Computed values

formula, symmetry, system, method, remark, result
corundum (Al2O3), -, "Cu(i)–La(Al) center, charge 0, spin 1/2, about C1 symmetry, nucleus: Al with 5 O at 1.81 to 1.99 Å and 1 Cu at 2.17 Å, 2.17 Å from the atom with the most spin", DD-PBE0 on HSE06 geometries, this charge is never the stable one, quadrupole coupling constant C_Q(²⁷Al) -12.5 MHz; spin density integrated over the atom's Voronoi cell 0.206 electrons
Al(CH3)2 adsorbed on Al/Co-terminated CoAl(110) precovered with 6.6 CH3 per nm², -, 0.91 nm² cell, RPBE//rev-vdW-DF2, "the same calculation in rev-vdW-DF2 missed its lab check on clean surfaces; the layer rearranges into a higher form than its reference, and a lower one may exist; an adsorbed state may be short-lived", "E_form (ref. Al(s), CH4(g), H2(g)) 1.75 eV; ΔE_ads relative to the clean surface (positive = weaker adsorption) 1.19 eV"
the reaction NbCp2* → Nb(Cp)* + (Cp)* on Si-terminated NbSi2(10-12), -, -, harmonic transition-state theory on r2SCAN+rVV10//rev-vdW-DF2, "the same calculation in rev-vdW-DF2 missed its lab check on barriers; an adsorbate's ring lies on the surface, and has nearly left its metal", log10 of the forward rate constant in s⁻¹ at 200 °C 10.6; log10 of the forward rate constant in s⁻¹ at 300 °C 11.1; log10 of the forward rate constant in s⁻¹ at 400 °C 11.4
"diamond(111), with one H on each top C atom, after replacing 1.1 H per nm² by Cl", -, "reaction H(surface) + 1/2 Cl2(g) → Cl(surface) + 1/2 H2(g), cell area 0.88 nm²", r2SCAN+rVV10, this method missed its lab check on metals, "coverage-averaged reaction energy, 0 → this coverage -0.36 eV"
gaseous GeH3(NHMe), -, name: (methylamino)germane, G0W0@ωB97X-D3(BJ)//ωB97X-D3(BJ), -, "binding energy of occupied level 7, counted from the highest, with levels of like energy grouped 16.1 eV; binding energy of occupied level 8, counted from the highest, with levels of like energy grouped 18.6 eV"
Re-doped 2H-MoS2 (P63/mmc) with 2% of Mo sites substituted (3.7×10²⁰ cm⁻³), -, "bulk layered structure, periodically repeated neutral impurities, r2SCAN+rVV10 lattice of the pure host, spin-orbit coupling not included", r2SCAN on r2SCAN+rVV10 geometries, the same calculation in HSE06 missed its lab check, optical effective mass of the undoped host in the rigid-band approximation at the same electron concentration 0.691 m_e; unscreened plasmon energy of the undoped host at matched electron density in the rigid-band approximation (RBA) 0.858 eV
bare Ir(111), -, "ordered monolayer of the thiol C2H6S (R-SH → RS* + ½ H2, R = ethyl), 5.24 molecules per nm², 1 per cell", rev-vdW-DF2, -, average number of bonds formed with the substrate 3 per molecule; average S–Ir bond length (molecule–surface) 2.56 Å
V2AlC, P63/mmc, interstitial Fe diffusion, r2SCAN, -, magnetic moment of Fe at the transition state 1.95 μ_B; relaxation volume at the saddle point 12.9 Å^3; d_min(Fe-Al) at the TS 2.16 Å; d_min(Fe-V) at the TS 2.35 Å
clean GaN(10-10) surface, -, "reaction AsH3(g) → AsH2* + H* (dissociative adsorption; AsH2 goes to the Ga atom and H to the N atom) at two top atoms that face each other across a trough (bare Ga and bare N), surface supercell of 1.32 nm²", HSE06-D3(BJ)//r2SCAN+rVV10, r2SCAN+rVV10 missed its lab check on barriers, barrier height referenced to the adsorbed state 0.23 eV; transition state energy with respect to the isolated reactants -0.77 eV; activation energy for the back reaction 1.44 eV
otherwise clean InP(111)A-2×2, -, "reaction H2(g) + CH3* → H* + CH4(g) (exchange with a surface group; the molecule's H atom bonds to the surface group's C atom, and the rest of the molecule stays on the surface) at a surface In atom, a neighbouring P bears H, 1.80 nm² cell", HSE06-D3(BJ)//r2SCAN+rVV10, not checked against measurements, "barrier height referenced to the adsorbed state 1.29 eV; transition state energy with respect to the isolated reactants 1.21 eV; activation energy of the reverse reaction starting from the adsorbed products 1.84 eV; energetic span δE, max(E_j − E_i) with state j after state i, desorption included 1.29 eV"
4H-SiC, -, "Ti(Si)–Be(Si) center, 4H polytype, charge -1, spin 1/2, on the hexagonal site of Si and the quasi-cubic site of Si, about C1 symmetry, nucleus: C with 4 Si at 1.88 to 1.90 Å, 2.96 Å from the atom with the most spin", r2SCAN on HSE06 geometries, -, spin density integrated over the atom's Voronoi cell 0.043 electrons
"t-Hf0.5Zr0.5O2 (001) slab in vacuum (P42/nmc, 6 cation layers)", -, "hkl relative to a 3.6 Å × 3.6 Å × 5.2 Å cell, alternating Hf and Zr cation planes, each surface covered with 4 H2O per 26 Å² cell", r2SCAN+rVV10, not checked against measurements; it may have no barrier to the lower form; some molecules are loosely bound and turn easily; sensitive to the arrangement of H; only metastable, "out-of-plane distance between metal-ion layers 1 and 2, numbered from the termination with the higher vacuum level 2.586 Å; out-of-plane distance between metal-ion layers 2 and 3, numbered from the termination with the higher vacuum level 2.591 Å; out-of-plane distance between metal-ion layers 3 and 4, numbered from the termination with the higher vacuum level 2.590 Å; out-of-plane distance between metal-ion layers 4 and 5, numbered from the termination with the higher vacuum level 2.591 Å; out-of-plane distance between metal-ion layers 5 and 6, numbered from the termination with the higher vacuum level 2.584 Å"
the reaction Ti(CH3CH(CH3)O)4* → Ti(CH3CH(CH3)O)3* + CH3CH(CH3)O* on Si-terminated C54-TiSi2(111) precovered with 7.7 CH3 per nm², -, 1.82 nm² cell, r2SCAN+rVV10//rev-vdW-DF2, "the same calculation in rev-vdW-DF2 missed its lab check on clean surfaces' barriers; the surface itself rearranges; the layer rearranges into a higher form than its reference, and a lower one may exist; a lower path, on which other bonds change too, may exist", TS energy vs. gas-phase reactant 1.95 eV
argutite (GeO2), -, "v(O)–Al(Ge) center, charge 0, spin 1/2, about C2v symmetry, nucleus: Ge with 6 O at 1.86 to 1.93 Å, 3.41 Å from the atom with the most spin", r2SCAN on HSE06 geometries, this charge is never the stable one; the isotropic part lacks core polarization, ⁷³Ge isotropic HF parameter a -41.6 MHz; uniaxial part (A∥ − A_iso)/2 of the Ge-73 hyperfine tensor -1.51 MHz
WSi2, I4/mmm, interstitial Nb diffusion, RPBE on r2SCAN geometries, not checked against measurements; may not be converged with the cell's size, "solution energy at the highest saddle point, relative to bulk Nb 9.13 eV"
"In-Ga-Zn oxide (amorphous, 5:1:6 metal atomic ratio)", -, "O atom (of a hydroxyl; neighbours In at 2.24 Å (which has 6 O), In at 2.28 Å (6 O), In at 2.34 Å (6 O); H at 0.996 Å; 1.0 Å from the defect) at interstitial H (charge +1; as a hydroxyl; nearest metals Zn at 2.4 Å, In at 2.5 Å, In at 2.6 Å, In at 2.7 Å and In at 3.0 Å)", r2SCAN with a full core hole, such values missed their lab check; a learned potential made the glass; the structure isn't a minimum in HSE06, "change in oxygen K-edge X-ray absorption onset energy from that of the same atom without the defect 1.82 eV; O K-edge XANES centroid shift (same atom, with defect minus without) 1.21 eV"